DFT results

Q: What does vdW-DF-C09 give for BiGaO₃ (space group P2₁/c, #14)?
A: The directionally averaged hole effective mass (harmonic mean) is 1.915 m0.